{"compound": "Mn5In2Si", "space_group": "I4/mmm", "method": "DFT (r2SCAN)", "ρ_calc [g/cm³]": 6.96, "E_compound − E_competing phases [meV per atom]": 79, "cohesive energy per atom [eV atom⁻¹]": 3.28, "DOS(EF) [per eV per atom]": 0.39}
{"compound": "Ca4BiO10B3", "space_group": "Cm", "system": "(010) slab", "method": "r²SCAN+rVV10", "remark": "from the mean of two faces 0.4 eV apart; a learned potential puts a cut that couldn't be used 0.28 J/m² lower", "depth of the conduction band minimum below the vacuum level in semilocal DFT [eV]": 1.89, "semi-local DFT ionization potential (IP) [eV]": 5.38}
{"compound": "sphalerite-type CdSe", "method": "r²SCAN+rVV10", "total magnetic moment per atom [μB per atom]": 0.0}
{"compound": "HgAg2SiTe4", "space_group": "I-4", "method": "r²SCAN+rVV10", "K0 [GPa]": 47}